rock-salt MgSe [Fm-3m]; AMSET without the carriers' screening of phonons (r2SCAN's bands fitted to HSE06's, with spin-orbit coupling); AMSET electron drift mobility at T = 900 K 16 cm²/(V s); maximum n-type power factor at 900 K (AMSET) 9.9 μW/(cm K²); AMSET thermopower at n = 10¹⁹ cm⁻³ and T = 900 K -375 μV/K; peak dimensionless figure of merit for electron carriers at 900 K with an assumed phonon thermal conductivity κph 0.56; AMSET electron mobility along the second-best axis at 900 K 16 cm²/(V s); Fröhlich scattering rate for electrons in the pristine material at 900 K 345.2 per ps
K2SnSe3 [P-1]; AMSET without the carriers' screening of phonons (r2SCAN's bands fitted to HSE06's, with spin-orbit coupling); AMSET electron drift mobility at T = 900 K 3 cm²/(V s); maximum n-type power factor at 900 K (AMSET) 1.5 μW/(cm K²); AMSET thermopower at n = 10¹⁹ cm⁻³ and T = 900 K -395 μV/K; peak dimensionless figure of merit for electron carriers at 900 K with an assumed phonon thermal conductivity κph 0.13; AMSET electron mobility along the second-best axis at 900 K 3 cm²/(V s); Fröhlich scattering rate for electrons in the pristine material at 900 K 614.3 per ps
LaIrO3 [Pnma]; AMSET without the carriers' screening of phonons (r2SCAN's bands fitted to HSE06's, with spin-orbit coupling); AMSET electron drift mobility at T = 900 K 1 cm²/(V s); maximum n-type power factor at 900 K (AMSET) 10.4 μW/(cm K²); AMSET thermopower at n = 10¹⁹ cm⁻³ and T = 900 K -602 μV/K; peak dimensionless figure of merit for electron carriers at 900 K with an assumed phonon thermal conductivity κph 0.68; AMSET electron mobility along the second-best axis at 900 K 2 cm²/(V s); Fröhlich scattering rate for electrons in the pristine material at 900 K 570.6 per ps
Mg4Se3S [R3m]; AMSET without the carriers' screening of phonons (r2SCAN's bands fitted to HSE06's, with spin-orbit coupling); AMSET electron drift mobility at T = 900 K 31 cm²/(V s); maximum n-type power factor at 900 K (AMSET) 3.7 μW/(cm K²); AMSET thermopower at n = 10¹⁹ cm⁻³ and T = 900 K -253 μV/K; peak dimensionless figure of merit for electron carriers at 900 K with an assumed phonon thermal conductivity κph 0.26; AMSET electron mobility along the second-best axis at 900 K 32 cm²/(V s); Fröhlich scattering rate for electrons in the pristine material at 900 K 217.0 per ps
Y2ScN3 [P-3m1]; AMSET without the carriers' screening of phonons (r2SCAN's bands fitted to HSE06's, with spin-orbit coupling); AMSET electron drift mobility at T = 900 K 40 cm²/(V s); maximum n-type power factor at 900 K (AMSET) 21.9 μW/(cm K²); AMSET thermopower at n = 10¹⁹ cm⁻³ and T = 900 K -362 μV/K; peak dimensionless figure of merit for electron carriers at 900 K with an assumed phonon thermal conductivity κph 0.96; AMSET electron mobility along the second-best axis at 900 K 40 cm²/(V s); Fröhlich scattering rate for electrons in the pristine material at 900 K 159.7 per ps
Sr4SeS3 [C2/m]; AMSET without the carriers' screening of phonons (r2SCAN's bands fitted to HSE06's, with spin-orbit coupling); AMSET electron drift mobility at T = 900 K 8 cm²/(V s); maximum n-type power factor at 900 K (AMSET) 9.9 μW/(cm K²); AMSET thermopower at n = 10¹⁹ cm⁻³ and T = 900 K -436 μV/K; peak dimensionless figure of merit for electron carriers at 900 K with an assumed phonon thermal conductivity κph 0.56; AMSET electron mobility along the second-best axis at 900 K 8 cm²/(V s); Fröhlich scattering rate for electrons in the pristine material at 900 K 488.3 per ps
MgZnSeS [P3m1]; AMSET without the carriers' screening of phonons (r2SCAN's bands fitted to HSE06's, with spin-orbit coupling); AMSET electron drift mobility at T = 900 K 47 cm²/(V s); maximum n-type power factor at 900 K (AMSET) 4.1 μW/(cm K²); AMSET thermopower at n = 10¹⁹ cm⁻³ and T = 900 K -230 μV/K; peak dimensionless figure of merit for electron carriers at 900 K with an assumed phonon thermal conductivity κph 0.29; AMSET electron mobility along the second-best axis at 900 K 51 cm²/(V s); Fröhlich scattering rate for electrons in the pristine material at 900 K 171.8 per ps
monoclinic ZrO2 [P21/c]; AMSET without the carriers' screening of phonons (r2SCAN's bands fitted to HSE06's, with spin-orbit coupling); AMSET electron drift mobility at T = 900 K 1 cm²/(V s); maximum n-type power factor at 900 K (AMSET) 4.0 μW/(cm K²); AMSET thermopower at n = 10¹⁹ cm⁻³ and T = 900 K -515 μV/K; peak dimensionless figure of merit for electron carriers at 900 K with an assumed phonon thermal conductivity κph 0.29; AMSET electron mobility along the second-best axis at 900 K 1 cm²/(V s); Fröhlich scattering rate for electrons in the pristine material at 900 K 621.1 per ps
Al2GeTe [I-42d]; AMSET without the carriers' screening of phonons (r2SCAN's bands fitted to HSE06's, with spin-orbit coupling); AMSET electron drift mobility at T = 900 K 49 cm²/(V s); maximum n-type power factor at 900 K (AMSET) 49.1 μW/(cm K²); AMSET thermopower at n = 10¹⁹ cm⁻³ and T = 900 K -440 μV/K; peak dimensionless figure of merit for electron carriers at 900 K with an assumed phonon thermal conductivity κph 1.57; AMSET electron mobility along the second-best axis at 900 K 55 cm²/(V s); Fröhlich scattering rate for electrons in the pristine material at 900 K 69.5 per ps
K2Sn2O3 [I213]; AMSET without the carriers' screening of phonons (r2SCAN's bands fitted to HSE06's, with spin-orbit coupling); AMSET electron drift mobility at T = 900 K 6 cm²/(V s); maximum n-type power factor at 900 K (AMSET) 15.2 μW/(cm K²); AMSET thermopower at n = 10¹⁹ cm⁻³ and T = 900 K -476 μV/K; peak dimensionless figure of merit for electron carriers at 900 K with an assumed phonon thermal conductivity κph 0.66; AMSET electron mobility along the second-best axis at 900 K 6 cm²/(V s); Fröhlich scattering rate for electrons in the pristine material at 900 K 298.9 per ps
LiVO3 [R-3]; AMSET without the carriers' screening of phonons (r2SCAN's bands fitted to HSE06's, with spin-orbit coupling); AMSET electron drift mobility at T = 900 K 0.0 cm²/(V s); maximum n-type power factor at 900 K (AMSET) 3.6 μW/(cm K²); AMSET thermopower at n = 10¹⁹ cm⁻³ and T = 900 K -636 μV/K; peak dimensionless figure of merit for electron carriers at 900 K with an assumed phonon thermal conductivity κph 0.31; AMSET electron mobility along the second-best axis at 900 K 1 cm²/(V s); Fröhlich scattering rate for electrons in the pristine material at 900 K 866.2 per ps
MgHg3Te4 [P-43m]; AMSET without the carriers' screening of phonons (r2SCAN's bands fitted to HSE06's, with spin-orbit coupling); AMSET electron drift mobility at T = 900 K 218 cm²/(V s); AMSET thermopower at n = 10¹⁹ cm⁻³ and T = 900 K -123 μV/K; AMSET electron mobility along the second-best axis at 900 K 218 cm²/(V s); Fröhlich scattering rate for electrons in the pristine material at 900 K 91.3 per ps; fraction of electron scattering due to polar phonons in the pure crystal at 900 K 96 %; n-type electrical conductivity from AMSET at a carrier density of 10¹⁹ cm⁻³ and T = 900 K 241 S/cm
Cs2SnSe3 [C2/m]; AMSET without the carriers' screening of phonons (r2SCAN's bands fitted to HSE06's, with spin-orbit coupling); AMSET electron drift mobility at T = 900 K 1 cm²/(V s); maximum n-type power factor at 900 K (AMSET) 1.2 μW/(cm K²); AMSET thermopower at n = 10¹⁹ cm⁻³ and T = 900 K -486 μV/K; peak dimensionless figure of merit for electron carriers at 900 K with an assumed phonon thermal conductivity κph 0.11; AMSET electron mobility along the second-best axis at 900 K 1 cm²/(V s); Fröhlich scattering rate for electrons in the pristine material at 900 K 1227.6 per ps
BiZnO3 [R3]; AMSET without the carriers' screening of phonons (r2SCAN's bands fitted to HSE06's, with spin-orbit coupling); AMSET electron drift mobility at T = 900 K 3 cm²/(V s); maximum n-type power factor at 900 K (AMSET) 3.5 μW/(cm K²); AMSET thermopower at n = 10¹⁹ cm⁻³ and T = 900 K -419 μV/K; peak dimensionless figure of merit for electron carriers at 900 K with an assumed phonon thermal conductivity κph 0.25; AMSET electron mobility along the second-best axis at 900 K 3 cm²/(V s); Fröhlich scattering rate for electrons in the pristine material at 900 K 501.3 per ps
CdSiN2 [Pna21]; AMSET without the carriers' screening of phonons (r2SCAN's bands fitted to HSE06's, with spin-orbit coupling); AMSET electron drift mobility at T = 900 K 22 cm²/(V s); maximum n-type power factor at 900 K (AMSET) 3.9 μW/(cm K²); AMSET thermopower at n = 10¹⁹ cm⁻³ and T = 900 K -285 μV/K; peak dimensionless figure of merit for electron carriers at 900 K with an assumed phonon thermal conductivity κph 0.27; AMSET electron mobility along the second-best axis at 900 K 22 cm²/(V s); Fröhlich scattering rate for electrons in the pristine material at 900 K 205.4 per ps
Lu2UO6 [P321], temperature: 900, carriers: electrons, doping: 19; AMSET, without screening, in r2SCAN; AMSET electron drift mobility at T = 900 K 0.0 cm²/(V s); AMSET thermopower at n = 10¹⁹ cm⁻³ and T = 900 K -638 μV/K; maximum n-type power factor at 900 K (AMSET) 0.4 μW/(cm K²)
chalcopyrite MgSiP2 [I-42d]; AMSET without the carriers' screening of phonons (r2SCAN's bands fitted to HSE06's, with spin-orbit coupling); AMSET electron drift mobility at T = 900 K 56 cm²/(V s); maximum n-type power factor at 900 K (AMSET) 20.8 μW/(cm K²); AMSET thermopower at n = 10¹⁹ cm⁻³ and T = 900 K -315 μV/K; peak dimensionless figure of merit for electron carriers at 900 K with an assumed phonon thermal conductivity κph 0.68; AMSET electron mobility along the second-best axis at 900 K 56 cm²/(V s); Fröhlich scattering rate for electrons in the pristine material at 900 K 76.1 per ps
Mg3In2Se6 [R3]; AMSET without the carriers' screening of phonons (r2SCAN's bands fitted to HSE06's, with spin-orbit coupling); AMSET electron drift mobility at T = 900 K 34 cm²/(V s); maximum n-type power factor at 900 K (AMSET) 3.6 μW/(cm K²); AMSET thermopower at n = 10¹⁹ cm⁻³ and T = 900 K -246 μV/K; peak dimensionless figure of merit for electron carriers at 900 K with an assumed phonon thermal conductivity κph 0.27; AMSET electron mobility along the second-best axis at 900 K 37 cm²/(V s); Fröhlich scattering rate for electrons in the pristine material at 900 K 207.6 per ps
AgBe2GaTe4 [I-42m]; AMSET without the carriers' screening of phonons (r2SCAN's bands fitted to HSE06's, with spin-orbit coupling); AMSET electron drift mobility at T = 900 K 55 cm²/(V s); maximum n-type power factor at 900 K (AMSET) 9.6 μW/(cm K²); AMSET thermopower at n = 10¹⁹ cm⁻³ and T = 900 K -304 μV/K; peak dimensionless figure of merit for electron carriers at 900 K with an assumed phonon thermal conductivity κph 0.63; AMSET electron mobility along the second-best axis at 900 K 49 cm²/(V s); Fröhlich scattering rate for electrons in the pristine material at 900 K 75.9 per ps
Y4Ga4O11 [P1]; AMSET without the carriers' screening of phonons (r2SCAN's bands fitted to HSE06's, with spin-orbit coupling); AMSET electron drift mobility at T = 900 K 3 cm²/(V s); maximum n-type power factor at 900 K (AMSET) 2.8 μW/(cm K²); AMSET thermopower at n = 10¹⁹ cm⁻³ and T = 900 K -425 μV/K; peak dimensionless figure of merit for electron carriers at 900 K with an assumed phonon thermal conductivity κph 0.22; AMSET electron mobility along the second-best axis at 900 K 2 cm²/(V s); Fröhlich scattering rate for electrons in the pristine material at 900 K 614.3 per ps
MgCdO2 [R-3m]; AMSET without the carriers' screening of phonons (r2SCAN's bands fitted to HSE06's, with spin-orbit coupling); AMSET electron drift mobility at T = 900 K 18 cm²/(V s); maximum n-type power factor at 900 K (AMSET) 2.5 μW/(cm K²); AMSET thermopower at n = 10¹⁹ cm⁻³ and T = 900 K -254 μV/K; peak dimensionless figure of merit for electron carriers at 900 K with an assumed phonon thermal conductivity κph 0.19; AMSET electron mobility along the second-best axis at 900 K 18 cm²/(V s); Fröhlich scattering rate for electrons in the pristine material at 900 K 332.1 per ps
AgBe2AlTe4 [I-42m], temperature: 900, carriers: electrons, doping: 19; AMSET, without screening, in r2SCAN with spin-orbit coupling; AMSET electron drift mobility at T = 900 K 33 cm²/(V s); AMSET thermopower at n = 10¹⁹ cm⁻³ and T = 900 K -421 μV/K; maximum n-type power factor at 900 K (AMSET) 35.6 μW/(cm K²)
zircon-type LaVO4; AMSET without the carriers' screening of phonons (r2SCAN's bands fitted to HSE06's, with spin-orbit coupling); AMSET electron drift mobility at T = 900 K 2 cm²/(V s); maximum n-type power factor at 900 K (AMSET) 2.0 μW/(cm K²); AMSET thermopower at n = 10¹⁹ cm⁻³ and T = 900 K -441 μV/K; peak dimensionless figure of merit for electron carriers at 900 K with an assumed phonon thermal conductivity κph 0.16; AMSET electron mobility along the second-best axis at 900 K 1 cm²/(V s); Fröhlich scattering rate for electrons in the pristine material at 900 K 843.0 per ps
Mg4CdSe5 [P3m1], temperature: 900, carriers: electrons, doping: 19; AMSET, without screening, in r2SCAN with spin-orbit coupling; AMSET electron drift mobility at T = 900 K 21 cm²/(V s); AMSET thermopower at n = 10¹⁹ cm⁻³ and T = 900 K -234 μV/K; maximum n-type power factor at 900 K (AMSET) 1.8 μW/(cm K²)
HgBeS2 [I-42d]; AMSET without the carriers' screening of phonons (r2SCAN's bands fitted to HSE06's, with spin-orbit coupling); AMSET electron drift mobility at T = 900 K 19 cm²/(V s); maximum n-type power factor at 900 K (AMSET) 3.0 μW/(cm K²); AMSET thermopower at n = 10¹⁹ cm⁻³ and T = 900 K -272 μV/K; peak dimensionless figure of merit for electron carriers at 900 K with an assumed phonon thermal conductivity κph 0.22; AMSET electron mobility along the second-best axis at 900 K 20 cm²/(V s); Fröhlich scattering rate for electrons in the pristine material at 900 K 292.9 per ps
Tl2SiSe3 [P-1]; AMSET without the carriers' screening of phonons (r2SCAN's bands fitted to HSE06's, with spin-orbit coupling); AMSET electron drift mobility at T = 900 K 3 cm²/(V s); AMSET thermopower at n = 10¹⁹ cm⁻³ and T = 900 K -506 μV/K; AMSET electron mobility along the second-best axis at 900 K 3 cm²/(V s); Fröhlich scattering rate for electrons in the pristine material at 900 K 683.8 per ps; fraction of electron scattering due to polar phonons in the pure crystal at 900 K 91 %; best-to-worst-axis S²σ ratio at 900 K from AMSET, at the electron concentration that maximizes the best-axis S²σ 1.8
PbZrO4 [P2/c], temperature: 900, bands: hse06, carriers: electrons, doping: 19; AMSET without the carriers' screening of phonons (r2SCAN's bands fitted to HSE06's, with spin-orbit coupling); AMSET electron drift mobility at T = 900 K 5 cm²/(V s); AMSET electron mobility along the second-best axis at 900 K 7 cm²/(V s); fraction of electron scattering due to polar phonons in the pure crystal at 900 K 96 %; Fröhlich scattering rate for electrons in the pristine material at 900 K 456.7 per ps; electron mobility at n = 10¹⁹ cm⁻³ and 900 K (AMSET) 5 cm²/(V s); n-type electrical conductivity from AMSET at a carrier density of 10¹⁹ cm⁻³ and T = 900 K 8 S/cm
RbZn(SO4)Cl [P21/c]; AMSET without the carriers' screening of phonons (r2SCAN's bands fitted to HSE06's, with spin-orbit coupling); AMSET electron drift mobility at T = 900 K 3 cm²/(V s); maximum n-type power factor at 900 K (AMSET) 1.4 μW/(cm K²); AMSET thermopower at n = 10¹⁹ cm⁻³ and T = 900 K -355 μV/K; peak dimensionless figure of merit for electron carriers at 900 K with an assumed phonon thermal conductivity κph 0.11; AMSET electron mobility along the second-best axis at 900 K 3 cm²/(V s); Fröhlich scattering rate for electrons in the pristine material at 900 K 1057.3 per ps
chalcopyrite BeSiSb2; AMSET without the carriers' screening of phonons (r2SCAN's bands fitted to HSE06's, with spin-orbit coupling); AMSET electron drift mobility at T = 900 K 371 cm²/(V s); maximum n-type power factor at 900 K (AMSET) 79.9 μW/(cm K²); AMSET thermopower at n = 10¹⁹ cm⁻³ and T = 900 K -394 μV/K; peak dimensionless figure of merit for electron carriers at 900 K with an assumed phonon thermal conductivity κph 2.54; AMSET electron mobility along the second-best axis at 900 K 408 cm²/(V s); Fröhlich scattering rate for electrons in the pristine material at 900 K 8.4 per ps
RbZn4P3 [P4/mmm]; AMSET without the carriers' screening of phonons (r2SCAN's bands fitted to HSE06's, with spin-orbit coupling); AMSET electron drift mobility at T = 900 K 22 cm²/(V s); maximum n-type power factor at 900 K (AMSET) 5.6 μW/(cm K²); AMSET thermopower at n = 10¹⁹ cm⁻³ and T = 900 K -320 μV/K; peak dimensionless figure of merit for electron carriers at 900 K with an assumed phonon thermal conductivity κph 0.41; AMSET electron mobility along the second-best axis at 900 K 33 cm²/(V s); Fröhlich scattering rate for electrons in the pristine material at 900 K 249.3 per ps
Ba2ZnGe2O7 [P-421m]; AMSET without the carriers' screening of phonons (r2SCAN's bands fitted to HSE06's, with spin-orbit coupling); AMSET electron drift mobility at T = 900 K 6 cm²/(V s); maximum n-type power factor at 900 K (AMSET) 2.0 μW/(cm K²); AMSET thermopower at n = 10¹⁹ cm⁻³ and T = 900 K -315 μV/K; peak dimensionless figure of merit for electron carriers at 900 K with an assumed phonon thermal conductivity κph 0.15; AMSET electron mobility along the second-best axis at 900 K 7 cm²/(V s); Fröhlich scattering rate for electrons in the pristine material at 900 K 647.6 per ps
Y2TeS2 [Immm]; AMSET without the carriers' screening of phonons (r2SCAN's bands fitted to HSE06's, with spin-orbit coupling); AMSET electron drift mobility at T = 900 K 6 cm²/(V s); maximum n-type power factor at 900 K (AMSET) 13.1 μW/(cm K²); AMSET thermopower at n = 10¹⁹ cm⁻³ and T = 900 K -477 μV/K; peak dimensionless figure of merit for electron carriers at 900 K with an assumed phonon thermal conductivity κph 0.67; AMSET electron mobility along the second-best axis at 900 K 5 cm²/(V s); Fröhlich scattering rate for electrons in the pristine material at 900 K 405.9 per ps